DFT results

compound, symmetry, case, theory, remark, surface formation energy [J/m²]
KHTe2O6F2, P1, (001) surface, r2SCAN+rVV10, may be polar, 0.43